DFT results

CH$_3$F adsorbed on α-cristobalite SiO$_2$(101) with 4.9 × 10¹⁴ single silanols per cm², associative (non-dissociative) adsorption at 0.61 nm⁻² by RPBE-D3//r²SCAN+rVV10 (remark: the same calculation in r2SCAN+rVV10 missed its lab check) → binding energy to the surface (negative if bound) -0.32 eV
SiBr$_4$ adsorbate on a hydroxylated monoclinic HfO$_2$($\bar{1}$11) surface with terminal and bridging OH coverages of 2.3 and 2.3 per nm², respectively, associative (non-dissociative) adsorption at 0.76 nm⁻² by RPBE-D3//r²SCAN+rVV10 (remark: not checked against measurements; partly dissociated, with a bond stretched by over 18%; distant slab atoms move, so it may depend on the cell's size; at best metastable, as a reacted form is lower in r2SCAN+rVV10) → binding energy to the surface (negative if bound) -0.89 eV
Ti(C5Me5)(OMe)3 adsorbed on hydroxylated α-Al2O3(0001), with 15.3 bridging OH per nm², associative (non-dissociative) adsorption at 0.73 nm⁻² by HSE06-D3//r²SCAN+rVV10 (remark: not checked against measurements) → binding energy to the surface (negative if bound) -1.22 eV
EtNH2 adsorbed on Si(100)-(2×1), with one OH and one H on each dimer, and every OH on the same side of the row, associative (non-dissociative) adsorption at 0.85 nm⁻² by RPBE-D3//r²SCAN+rVV10 (remark: not checked against measurements) → binding energy to the surface (negative if bound) -0.80 eV
adsorbed Mo(CO)6 on Mo(110) with preadsorbed CO at 4.6 per nm², 1.75 nm² cell by r²SCAN+rVV10//rev-vdW-DF2 (remark: the same calculation in rev-vdW-DF2 missed its lab check on clean surfaces) → ΔE$_{ads}$ (negative for stable adsorption) -4.78 eV, ΔE$_{ads}$ relative to the clean surface (positive = weaker adsorption) 0.48 eV
Ru(CH3)Cp(CO)2 adsorbed on Ru(0001) by rev-vdW-DF2 (remark: this method missed its lab check) → ΔE$_{ads}$ (negative for stable adsorption) -2.83 eV, formation energy ΔE$_f$ with respect to solid ruthenium and gaseous CH$_4$, H$_2$O and H$_2$ 7.72 eV